Task: estimate the RPBE//r2SCAN+rVV10 result for the reaction SiH2(g) + H* → SiH3* (insertion in a surface bond) at a surface Si atom on H-terminated Si(001)-(2×1) under −3.0% in-plane strain (2.22 nm² supercell) (remark: not checked against measurements; a structure isn't fully relaxed).
Answer: adsorption energy prior to reaction, negative for binding -0.61 eV and reaction energy relative to the separated reactants -2.46 eV

Task: estimate the RPBE//r2SCAN+rVV10 result for the reaction SiCl4(g) + H* → SiCl3* + HCl(g) (exchange with a surface group; the two bonds swap partners) at a surface Ge atom on H-covered Ge(111) (1.25 nm² cell) (remark: not checked against measurements).
Answer: adsorption energy prior to reaction, negative for binding 0.16 eV, E(separated products) − E(separated reactants) 0.78 eV, reaction energy from separated reactants to adsorbed products, before desorption 0.84 eV and desorption energy of the gas-phase product -0.06 eV

Q: What does RPBE//r2SCAN+rVV10 give for the reaction OH* + EtSH → SEt* + H2O (surface group's replacement) on m-HfO2(-111) surface with mixed hydroxylation, 2.3 bridging and 2.3 terminal OH per nm² (1.31 nm² supercell) (remark: not checked against measurements)?
A: The adsorption energy prior to reaction, negative for binding is -0.07 eV, the E(separated products) − E(separated reactants) is 0.41 eV, the energy change from the separated reactants to the separated products, at the energetically preferred site found is 0.38 eV, the reaction energy from separated reactants to adsorbed products, before desorption is 0.00 eV and the desorption energy of the gas-phase product is 0.41 eV.

Task: estimate the rev-vdW-DF2//r2SCAN+rVV10 result for the etch step (*CH2)(*O)2SiF + HCl(g) → (*CH2)(*O)SiClF + *OH (HCl breaking the Si-O back bond; CH2 in place of one of the site's O neighbours) on (101)-oriented α-cristobalite SiO2 with 4.9 single surface silanol groups per square nanometer (cell area 1.63 nm²) (remark: not checked against measurements).
Answer: pre-reaction adsorption energy (negative = favorable) -0.33 eV, reaction energy from separated reactants to product 0.81 eV and ΔE_rxn (separated reactants → product, best site found) 0.14 eV